Computed values

Q: What does HSE give for Sn_Zn near the a-Al2O3/a-InGaZn4O7 interface (0.3 Å into the amorphous Al2O3 from interface 2, at a site bonded to 3 O) (remark: one site in one model; this method missed its lab check)?
A: The isotropic 119Sn hyperfine parameter at the most spin-polarized atom in charge state +1 is -19459.0 MHz.